First-principles data

According to TASK, an O vacancy with added F near the interface of amorphous SiO2 on amorphous InGaZnO4 (0.1 Å into the amorphous SiO2 from interface 2) (remark: one site in one model; a metastable level in HSE06; the glass itself may hold the carrier; the same calculation in HSE06 missed its lab check) has an ε(0/-1) − E_VBM, a-InGaZnO4 of 1.50 eV.